First-principles data

Formula & Space group & Method & Computed onset above band gap [eV] & Onset of direct absorption at 10 per μm [eV] & Direct absorption at 589 nm [per μm] & Efficiency of an ideal solar cell 0.5 μm thick by direct absorption [%] \\
\hline
MgCdTeSe & R3m & r²SCAN shifted to the HSE06 gap + spin-orbit coupling & 0.32 & 3.34 & 1.8 & 22.1 \\
monoclinic Na$_3$YPu$_2$S$_6$ & C2/m & r²SCAN shifted to the HSE06 gap & 0.65 & 2.82 & 0.00 & 7.6 \\
orthorhombic BiInSe$_3$ & Pnma & r²SCAN+rVV10 shifted to the HSE06 gap & 0.25 & 2.36 & 4.3 & 19.7 \\
Lu2CCl2 & R-3m & r²SCAN+rVV10 shifted to the HSE06 gap & 0.15 & 1.87 & 21 & 23.4 \\